Relaxed structures from a DFT study of H2O adsorbed on Si-terminated IrSi(011) (axes b < a < c) precovered with 5.1 OH per nm²

They can include metastable forms and reference structures, such as a clean host or a free molecule. Learned potentials proposed many of the starting structures, and made any amorphous part.

A slab (H10Ir48O9Si48), relaxed in rev-vdW-DF2 with the first 48 atoms held:
115
Lattice="13.176 0 0 -5.5698 11.9409 0 0 0 22.5" pbc="T T F"
Si 6.923 2.416 6
Si -0.296 2.818 6
Si 2.237 5.401 6
Si 8.194 5.803 6
Si -2.449 8.386 6
Si 3.507 8.788 6
Si 6.04 11.371 6
Si -1.179 11.774 6
Ir 0.398 0.6 6.788
Ir 4.62 2.107 6.788
Ir 8.888 3.585 6.788
Ir -0.066 5.092 6.788
Ir 4.201 6.571 6.788
Ir 8.423 8.078 6.788
Ir -0.485 9.556 6.788
Ir 3.737 11.063 6.788
Ir 6.696 0.194 7.05
Ir 10.963 1.672 7.05
Ir 2.009 3.179 7.05
Ir 6.277 4.657 7.05
Ir -2.677 6.164 7.05
Ir 1.59 7.643 7.05
Ir 5.812 9.15 7.05
Ir -3.096 10.628 7.05
Si 2.703 0.961 7.837
Si 8.66 1.364 7.837
Si 11.193 3.947 7.837
Si 3.973 4.349 7.837
Si 6.506 6.932 7.837
Si -0.713 7.334 7.837
Si 1.82 9.917 7.837
Si 7.777 10.319 7.837
Si 12.434 0.724 8.916
Si 5.215 1.126 8.916
Si 7.747 3.709 8.916
Si 0.528 4.111 8.916
Si 3.061 6.694 8.916
Si 9.018 7.096 8.916
Si -1.625 9.68 8.916
Si 4.331 10.082 8.916
Ir 10.131 0.415 9.704
Ir 1.222 1.894 9.704
Ir 5.444 3.401 9.704
Ir 9.712 4.879 9.704
Ir 0.758 6.386 9.704
Ir 5.025 7.864 9.704
Ir -3.929 9.371 9.704
Ir 0.339 10.849 9.704
Ir 7.505 1.498 9.868
Ir 11.793 2.954 9.897
Ir 2.822 4.488 9.883
Ir 7.119 5.944 9.873
Ir -1.865 7.474 9.877
Ir 2.432 8.927 9.882
Ir 6.626 10.459 9.881
Ir -2.255 11.914 9.884
Si 3.504 2.273 10.694
Si -1.179 5.25 10.693
Si 4.818 5.63 10.698
Si 7.309 8.239 10.693
Si 0.133 8.612 10.704
Si 2.624 11.227 10.68
Si -4.554 11.599 10.708
Si 9.476 2.642 10.77
Si 0.117 2.086 11.933
Si 6.118 2.49 11.915
Si 8.625 5.056 11.924
Si 1.402 5.466 11.932
Si 3.929 8.039 11.928
Si -3.288 8.467 11.926
Si -0.757 11.04 11.924
Si 5.207 11.447 11.921
Ir 6.856 0.257 12.457
Ir 2.168 3.235 12.494
Ir 6.272 4.831 12.465
Ir -2.515 6.243 12.456
Ir 1.58 7.797 12.489
Ir 5.965 9.208 12.472
Ir -3.103 10.794 12.492
Ir 10.955 1.827 12.552
Ir 4.175 1.304 12.689
Ir -0.528 4.288 12.714
Ir 3.673 5.807 12.724
Ir 7.97 7.269 12.697
Ir -1.011 8.809 12.72
Ir 3.277 10.245 12.682
Ir 7.475 11.787 12.722
Ir 8.375 2.85 12.826
Si 9.053 0.571 13.588
Si 1.873 1.002 13.593
Si 4.399 3.591 13.561
Si 10.384 4.02 13.621
Si -0.317 6.585 13.592
Si 5.675 6.97 13.588
Si 8.165 9.565 13.588
Si 0.992 9.954 13.582
O 4.702 3.53 15.221
O 5.691 7.141 15.247
O 8.282 9.616 15.247
O 1.029 10.131 15.242
O 8.994 0.531 15.272
O 1.902 1.135 15.252
O 7.696 2.982 15.303
O 10.281 4.299 15.252
O -0.234 6.645 15.253
H 6.724 3.118 15.372
H 7.897 2.052 15.565
H 9.44 3.971 15.639
H 2.994 11.659 15.606
H 1.485 0.389 15.723
H 4.134 2.887 15.688
H -0.796 5.986 15.704
H 5.229 6.435 15.734
H 7.759 8.931 15.705
H 0.611 9.4 15.735

A slab (H10Ir48O9Si48), relaxed in rev-vdW-DF2 with the first 48 atoms held:
115
Lattice="13.176 0 0 -5.5698 11.9409 0 0 0 22.5" pbc="T T F"
Si 6.923 2.416 6
Si -0.296 2.818 6
Si 2.237 5.401 6
Si 8.194 5.803 6
Si -2.449 8.386 6
Si 3.507 8.788 6
Si 6.04 11.371 6
Si -1.179 11.774 6
Ir 0.398 0.6 6.788
Ir 4.62 2.107 6.788
Ir 8.888 3.585 6.788
Ir -0.066 5.092 6.788
Ir 4.201 6.571 6.788
Ir 8.423 8.078 6.788
Ir -0.485 9.556 6.788
Ir 3.737 11.063 6.788
Ir 6.696 0.194 7.05
Ir 10.963 1.672 7.05
Ir 2.009 3.179 7.05
Ir 6.277 4.657 7.05
Ir -2.677 6.164 7.05
Ir 1.59 7.643 7.05
Ir 5.812 9.15 7.05
Ir -3.096 10.628 7.05
Si 2.703 0.961 7.837
Si 8.66 1.364 7.837
Si 11.193 3.947 7.837
Si 3.973 4.349 7.837
Si 6.506 6.932 7.837
Si -0.713 7.334 7.837
Si 1.82 9.917 7.837
Si 7.777 10.319 7.837
Si 12.434 0.724 8.916
Si 5.215 1.126 8.916
Si 7.747 3.709 8.916
Si 0.528 4.111 8.916
Si 3.061 6.694 8.916
Si 9.018 7.096 8.916
Si -1.625 9.68 8.916
Si 4.331 10.082 8.916
Ir 10.131 0.415 9.704
Ir 1.222 1.894 9.704
Ir 5.444 3.401 9.704
Ir 9.712 4.879 9.704
Ir 0.758 6.386 9.704
Ir 5.025 7.864 9.704
Ir -3.929 9.371 9.704
Ir 0.339 10.849 9.704
Ir 7.508 1.505 9.87
Ir -1.371 2.961 9.883
Ir 2.821 4.476 9.896
Ir 7.12 5.948 9.88
Ir -1.863 7.475 9.885
Ir 2.43 8.929 9.884
Ir 6.62 10.454 9.879
Ir -2.256 11.912 9.867
Si 9.507 2.643 10.701
Si -1.182 5.256 10.699
Si 4.816 5.628 10.697
Si 7.308 8.239 10.701
Si 0.136 8.612 10.709
Si 2.625 11.224 10.684
Si -4.556 11.603 10.677
Si 3.512 2.247 10.758
Si 0.129 2.088 11.93
Si 6.066 2.497 11.921
Si 8.623 5.08 11.928
Si 1.397 5.467 11.933
Si 3.919 8.054 11.93
Si -3.286 8.463 11.93
Si -0.765 11.073 11.917
Si 5.183 11.44 11.926
Ir 6.856 0.277 12.441
Ir -3.1 10.8 12.444
Ir 10.952 1.831 12.484
Ir 2.152 3.24 12.543
Ir 6.281 4.837 12.467
Ir -2.522 6.238 12.483
Ir 1.576 7.805 12.509
Ir 5.953 9.209 12.48
Ir 8.352 2.837 12.708
Ir -0.533 4.29 12.709
Ir 3.669 5.812 12.717
Ir 7.967 7.291 12.72
Ir -1.011 8.824 12.72
Ir 3.261 10.259 12.705
Ir 7.46 11.776 12.68
Ir 4.162 1.331 12.805
Si 9.04 0.614 13.582
Si 1.816 0.959 13.614
Si 4.384 3.634 13.603
Si 10.344 3.979 13.591
Si -0.33 6.58 13.595
Si 5.656 6.971 13.589
Si 8.156 9.579 13.587
Si 0.963 9.983 13.571
O 9.073 0.545 15.248
O 8.272 9.61 15.242
O 0.821 10.283 15.227
O 4.521 0.716 15.341
O 1.732 0.843 15.269
O 4.659 3.543 15.253
O 10.269 4.041 15.251
O -0.292 6.496 15.257
O 5.587 6.988 15.253
H -0.407 11.913 15.39
H 4.983 1.546 15.587
H 5.027 4.358 15.645
H -4.594 10.471 15.592
H 1.625 10.709 15.589
H 2.635 0.876 15.663
H 9.499 1.307 15.684
H 10.844 4.714 15.661
H 0.121 7.254 15.708
H 6.13 7.675 15.681

A slab (H10Ir48O9Si48), relaxed in rev-vdW-DF2 with the first 48 atoms held:
115
Lattice="13.176 0 0 -5.5698 11.9409 0 0 0 22.5" pbc="T T F"
Si 6.923 2.416 6
Si -0.296 2.818 6
Si 2.237 5.401 6
Si 8.194 5.803 6
Si -2.449 8.386 6
Si 3.507 8.788 6
Si 6.04 11.371 6
Si -1.179 11.774 6
Ir 0.398 0.6 6.788
Ir 4.62 2.107 6.788
Ir 8.888 3.585 6.788
Ir -0.066 5.092 6.788
Ir 4.201 6.571 6.788
Ir 8.423 8.078 6.788
Ir -0.485 9.556 6.788
Ir 3.737 11.063 6.788
Ir 6.696 0.194 7.05
Ir 10.963 1.672 7.05
Ir 2.009 3.179 7.05
Ir 6.277 4.657 7.05
Ir -2.677 6.164 7.05
Ir 1.59 7.643 7.05
Ir 5.812 9.15 7.05
Ir -3.096 10.628 7.05
Si 2.703 0.961 7.837
Si 8.66 1.364 7.837
Si 11.193 3.947 7.837
Si 3.973 4.349 7.837
Si 6.506 6.932 7.837
Si -0.713 7.334 7.837
Si 1.82 9.917 7.837
Si 7.777 10.319 7.837
Si 12.434 0.724 8.916
Si 5.215 1.126 8.916
Si 7.747 3.709 8.916
Si 0.528 4.111 8.916
Si 3.061 6.694 8.916
Si 9.018 7.096 8.916
Si -1.625 9.68 8.916
Si 4.331 10.082 8.916
Ir 10.131 0.415 9.704
Ir 1.222 1.894 9.704
Ir 5.444 3.401 9.704
Ir 9.712 4.879 9.704
Ir 0.758 6.386 9.704
Ir 5.025 7.864 9.704
Ir -3.929 9.371 9.704
Ir 0.339 10.849 9.704
Ir 7.506 1.501 9.882
Ir -1.371 2.959 9.88
Ir 2.816 4.479 9.886
Ir 7.122 5.947 9.875
Ir -1.866 7.472 9.883
Ir 2.431 8.929 9.884
Ir 6.62 10.453 9.882
Ir -2.252 11.919 9.88
Si 3.507 2.263 10.725
Si 9.506 2.643 10.698
Si -1.182 5.254 10.697
Si 4.821 5.629 10.679
Si 7.308 8.237 10.705
Si 0.132 8.614 10.706
Si 2.619 11.225 10.7
Si -4.55 11.598 10.685
Si 0.121 2.077 11.923
Si 6.078 2.482 11.935
Si 8.616 5.071 11.927
Si 1.389 5.458 11.926
Si 3.916 8.051 11.926
Si -3.289 8.452 11.928
Si -0.764 11.05 11.933
Si 5.188 11.428 11.926
Ir 6.846 0.254 12.485
Ir 10.948 1.824 12.477
Ir 2.156 3.227 12.511
Ir 6.269 4.818 12.453
Ir -2.522 6.221 12.482
Ir 1.57 7.796 12.491
Ir 5.955 9.193 12.49
Ir -3.108 10.792 12.473
Ir 8.356 2.829 12.708
Ir -0.53 4.276 12.704
Ir 3.661 5.807 12.674
Ir 7.967 7.276 12.718
Ir -1.02 8.803 12.717
Ir 3.269 10.254 12.71
Ir 7.459 11.768 12.681
Ir 4.166 1.316 12.75
Si 9.048 0.611 13.595
Si 1.84 0.98 13.58
Si 4.378 3.631 13.621
Si 10.35 3.977 13.59
Si -0.325 6.576 13.592
Si 5.656 6.948 13.586
Si 8.162 9.573 13.589
Si 0.972 9.953 13.597
O 4.505 3.841 15.247
O 10.369 4.136 15.247
O 5.636 7.006 15.245
O 8.304 9.685 15.245
O 9.176 0.675 15.251
O 1.714 1.053 15.252
O -0.205 6.564 15.257
O 0.988 10.113 15.252
H 5.292 6.183 15.649
H 8.652 0.002 15.725
H 1.339 0.244 15.652
H 9.943 3.406 15.734
H -0.867 5.986 15.685
H 7.819 9.005 15.749
H 0.571 9.381 15.742
H 3.654 3.684 15.77
H 1.548 4.19 16.003
H 1.843 2.662 16.11
O 2.137 3.546 16.436
